Computed values

Formula & System & Functional & Remark & Result \\
\hline
substrate-free Hf0.5Zr0.5O2 film 6 cation layers thick, cut parallel to the (111) plane of the monoclinic P21/c crystal & alternating Hf/Zr cation planes, unpassivated, 1 Sr_Hf + 1 V_O per 49 Å² surface cell, dopants in the top cation layer & r2SCAN+rVV10 & not checked against measurements & E_sol (from rock-salt SrO, releasing m-HfO2) -0.733 eV per Sr; dopant-induced shift in the vacuum-level step ΔE_vac (dopant side minus far side) -0.43 eV \\
antipolar o-ZrO2 (001) film (Pbca, freestanding, 6 cation layers thick) & indices referred to a 10.1 × 5.3 × 5.1 Å cell, clean surfaces, 1 Sr substituting for Zr and 1 O vacancy per 53 Å² surface cell, dopants in the second cation layer from the surface & LDA on r2SCAN+rVV10 geometries & not checked against measurements; includes a lasting rearrangement of the host & E_sol (from rock-salt SrO, releasing m-ZrO2) -0.345 eV per Sr; dopant-induced shift in the vacuum-level step ΔE_vac (dopant side minus far side) 1.81 eV \\